Computed values

pristine TiN(100), N atom (bonded to 2 C and Si, and to Ti of the surface; one of 2 alike) of intact adsorbed SiH(NMe2)3, at a coverage of 0.86/nm²
functional: PBEsol ΔSCF on r²SCAN+rVV10 geometries
remark: not checked against measurements; the hole is probably overscreened in this small cell
N 1s CLS (ref.: N bonded to 2 C and Si in SiH(NMe2)3 gas, WF of adsorbate-free surface added): -1.46 eV

the gas-phase reaction P(NEt2)3 → PH(NEt2)2 + EtN=CHMe
functional: transition-state theory on CCSD(T)//PBE0-D3(BJ)
remark: not checked against measurements
log10(k∞/s⁻¹) at 200 °C: -15.5
log10(k∞/s⁻¹) at 300 °C: -10.4
log10(k∞/s⁻¹) at 400 °C: -6.8

aqueous conversion of [CeF3(OH)]⁻ (tetrahedral, doublet) to [CeF3(OH)(H2O)2]⁻ (octahedral, doublet), liquid water as the balancing species
functional: PBE0-D3(BJ)/SMD//B3LYP-D4 with no outer waters
remark: not checked against measurements
standard Gibbs free energy change at 25 °C: 9.4 kJ mol⁻¹

fluorinated β-Ga2O3(010), θ(F) = 11.6 nm⁻², reaction Ga* + 3 F* + Hhfac(g) → Ga vacancy + GaF2(hfac)(g) + HF(g) at a top Ga atom (originally bonded to 3 F and 2 O), surface unit cell of 1.37 nm²
functional: HSE06-D3(BJ)//r²SCAN+rVV10
remark: r2SCAN+rVV10 missed its lab check on which materials etch; the surface is metastable, as it has a lower form
overall reaction energy, normalized per atom removed: 3.53 eV

anatase TiO2, Al at the Ti position, charge +1, spin 1, about Cs symmetry, nucleus: O with 3 Ti at 1.91 to 2.00 Å, 2.73 Å from the atom with the most spin, mean of 2 alike
functional: r²SCAN on HSE06 geometries
remark: a lower, rearranged state exists; in a test radical the isotropic part was over 25% off the all-electron value
a_iso(¹⁷O): -5.03 MHz
anisotropic part b of the ¹⁷O hyperfine interaction (A∥ = a_iso + 2b): -3.61 MHz

B20 CoSi (space group P213), Co on Si's site
functional: DFT-PBEsol
remark: not checked against measurements
change in defect formation energy at -1.5% volumetric strain under hydrostatic deformation: 25 meV
change in defect formation energy at +1.5% volumetric strain under hydrostatic deformation: -25 meV
ΔEf at -2% biaxial strain in the (001) plane: 30 meV
ΔEf at +2% biaxial strain in the (001) plane: -50 meV
formation energy relative to the unstrained crystal at -1% strain under [100] uniaxial stress: 6 meV
formation energy relative to the unstrained crystal at +1% strain under [100] uniaxial stress: -9 meV

the gas-phase dissociative electron attachment e⁻ + C2F5CH2OH → C2F5⁻ + CH2OH, parent molecule: 2,2,3,3,3-pentafluoro-1-propanol
functional: PBE0-D3(BJ)//ωB97X-D3(BJ)
remark: not checked against measurements
0 K thermochemical limit for the reaction: 2.09 eV

aqueous cleavage of the Si-O bond of SiH2(SiH3)-OH (a cluster model of silicon) by F⁻, 3 additional explicit H₂O, etchant at 1 mol L⁻¹, associative reaction path
functional: ωB97M-V/C-PCM//B3LYP-D4
remark: this method missed its lab check; the change with temperature is unreliable; rough, as its top isn't a saddle
per-bond log10 TST rate (rate in s⁻¹) for 1 M etchant at T = 80 °C: -1.2

amorphous InGaZnO4, O atom (bonded to 2 In and 1 Ga; 2.93 Å from the defect) at an O vacancy (charge 0; the missing O was bonded to 2 In and 2 Ga; nearest metals In at 1.6 Å, Ga at 2.0 Å, Ga at 2.4 Å, In at 2.6 Å and Zn at 2.9 Å)
functional: HSE06 on r²SCAN geometries
remark: such values missed their lab check; a learned potential made the glass
electric quadrupole coupling constant C_Q of the O-17 nucleus: 4.30 MHz

water-induced Si–Si bond scission in the Si(SiH3)2(OH)-SiH3 cluster model of silicon in aqueous solution, in neat water with 4 additional explicit waters, associative route
functional: PBE0-D3(BJ)/SMD//B3LYP-D4
remark: this method missed its lab check; in ωB97M-V/SMD it lies below a neighboring minimum, so is no barrier from that side
G(TS2) − G(separated reactants) for H transfer at 25 °C: 94.6 kJ mol⁻¹
ΔG‡ of TS4 measured from the separated reactants at 25 °C (step with 2 H transfers): 87.7 kJ mol⁻¹

the gas-phase dissociative ionization e⁻ + GaH2(OMe) → GaH(OMe)⁺ + H + 2 e⁻
functional: r²SCAN-D4//ωB97X-D3(BJ)
remark: not checked against measurements
0 K thermochemical limit for the reaction: 10.45 eV

bare Rh(111), surface Rh atom (bonded to 9 Rh, and to Cl and Zr of the adsorbate; 0.1 Å above the adsorbate-free surface's top heavy atom; one of 3 alike) beside intact adsorbed ZrCl4, coverage 1.01 per nm²
functional: r²SCAN+rVV10
min. Rh-Rh bond distance: 2.66 angstrom
longest Rh-Rh bond distance: 2.76 angstrom
Rh–Cl(ads) bond length: 2.48 angstrom
Rh–Zr(ads) bond length: 3.22 angstrom

reaction MoHCp2* → MoCp2* + H* on Si-terminated tetragonal MoSi2(112)
functional: r²SCAN+rVV10//rev-vdW-DF2
remark: the same calculation in rev-vdW-DF2 missed its lab check
intrinsic activation energy of the surface step, from the adsorbed reactant: 0.35 eV

NO adsorbate on a bare m-ZrO2(-111) slab, undissociated, 0.75 molecules/nm²
functional: r²SCAN+rVV10
net charge of the adsorbed species by Bader partitioning: -0.02 e
adsorbate-induced shift of the vacuum level: -0.15 eV
absolute value of the Hirshfeld magnetic moment on the adsorbate: 0.92 μ_B

free-standing (110) slab of polar orthorhombic (Pca21) Hf0.5Zr0.5O2 with 8 cation layers, polar axis c, Hf and Zr in alternate planes, with 1 × (3 O replaced by 2 N) on each face per 37 Å² cell
functional: one-shot HSE06 on r²SCAN+rVV10 orbitals and geometries
remark: not checked against measurements; the k-mesh can miss a band edge
E_vac − E_VBM at the surface with the higher E_vac: 5.94 eV
ionization energy of the surface with the lower vacuum level: 5.59 eV
electron affinity (EA) at the higher-vacuum-level face: 1.50 eV
EA (lower-vacuum-level face): 1.16 eV
computed energy band gap (counting any surface states): 4.4 eV

LaPt2Ge2 (space group P4/nmm), r2SCAN structure
functional: r²SCAN+SOC
specific Sharvin conductance, (001) plane: 0.205 ×10¹⁵ S/m²
specific Sharvin conductance, (100) plane: 0.603 ×10¹⁵ S/m²
specific Sharvin conductance, (110) plane: 0.615 ×10¹⁵ S/m²
specific Sharvin conductance, (101) plane: 0.560 ×10¹⁵ S/m²
specific Sharvin conductance, (111) plane: 0.590 ×10¹⁵ S/m²